First-principles data

HSE06 hybrid DFT predicts that Tl3TaSe4 (I-43m) has a calculated electronic band gap of 2.98 eV. HISS gives Ti3CoIr2Al6 (Cmmm) a calculated electronic band gap of 0.00 eV. DFT (PBEsol) gives Al4SnSiTe2 (I-4) (on the lattice of Al4SnSiSe2) a calculated electronic band gap of 0.63 eV. GW (G0W0 from LDA) predicts that Mg2Si2P3Bi (C2) has a calculated electronic band gap of 1.31 eV.